Task: estimate the vdW-DF3-opt2 result for Al1 In1 Na2 S4 (I-4, tetragonal).
Answer: energy of formation -1.15 eV per atom

Q: What does r²SCAN+rVV10 give for Co3 Mo1 Si5 (I-4m2, tetragonal)?
A: The energy of formation is -0.36 eV per atom.

Q: What does BLYP give for Co1 Cu4 Nb1 (F-43m, cubic)?
A: The energy of formation is 0.11 eV per atom.

Task: estimate the PBEsol result for Fe1 La2 O4 (I4/mmm, tetragonal).
Answer: energy of formation -2.78 eV per atom

Q: What does vdW-DF-cx give for Bi2 In6 P1 Sb3 (Cm, monoclinic)?
A: The energy of formation is -0.01 eV per atom.

Task: estimate the PBEsol+D3(BJ) result for Ag3 Nb1 Se2 Te2 (Fmm2, orthorhombic) (remark: doubtful: it relaxed to a cell whose proportions differ from the given one's by over 8%).
Answer: energy of formation -0.01 eV per atom

Task: estimate the HSE06 result for Ga8N3As4Sb (P3m1) (remark: doubtful: it includes the strain energy of another functional's geometry).
Answer: energy of formation -0.08 eV per atom

Q: What does MACE-MPA-0 (machine-learned potential) give for Hg4 Pb1 S3 Te2 (I4/mmm, tetragonal)?
A: The energy of formation is -0.09 eV per atom.